Formula & Case & Theory & Remark & Result \\
\hline
the gas-phase silylation Rh(CH2CHCH2)3 + SiH2Cl2 → Rh(CH2CHCH2)2(SiHCl2) + CH3CHCH2 & - & PW6B95-D3(BJ)//ωB97X-D3(BJ) & not checked against measurements & reaction enthalpy at 298 K -86.3 kJ/mol \\
bare copper(111) & reaction Zr(NMe2)4 → Zr(NMe2)3* + NMe2* (Zr(NMe2)4 = tetrakis(dimethylamido)zirconium) at a full inhibitor layer of acetic acid (bound by AcOH → C2H3O2* + ½ H2; 6.7 per nm²), less one molecule per cell,, 10 Pa gas pressure, 1.48 nm² cell & transition-state theory on rev-vdW-DF2//r2SCAN+rVV10 & not checked against measurements; a higher saddle may lie on the way; the inhibitors move aside, over an unknown barrier; the top may be a constrained point on the way into the layer; with estimated vibrations & log10 of the rate constant of the reaction from the adsorbed state in s⁻¹ (250 °C) 7.2 \\